Calculated properties

According to GGA-PBEsol, the band of the Si-Cl stretch of Cl bonded to Si (one mode per cell) at the reacting site before the step SiCl2(g) + Cl* → SiCl3* (at a surface Si atom) on chlorine-terminated Si(110) surface (computational cell 1.3 nm² in area) has an avg. bond length (stretching bonds) of 2.053 Å.

At the rev-vdW-DF2 level, the band of the Si-O stretch of OH bonded to Si (mixed with the torsion of OH bonded to Si; motion of the slab's own bonds; 2 modes per cell) at the reacting site after the step O-H* + Hf(NEtMe)4 → O-Hf(NEtMe)3* + HNEtMe on α-cristobalite SiO2(101) slab bearing 4.9 single silanols (≡Si-OH) per square nanometer of surface (computational cell 1.6 nm² in area) (remark: the product may have lower forms) shows an avg. bond length (stretching bonds) of 1.618 Å.

At the r²SCAN+rVV10 level, the band of the N-H stretch of hydrogen-bonded NH bonded to two Si (one mode per cell) on amorphous Si3N4 with 4.3 F and 4.3 NH per nm² (computational cell 1.2 nm² in area) (remark: one small patch, and a learned potential made the glass) shows an avg. bond length (stretching bonds) of 1.015 Å, a longitudinal interatomic force constant (Cartesian IFC) of the bond of 40.9 eV/Å² and a H···F hydrogen-bond length of 2.19 Å.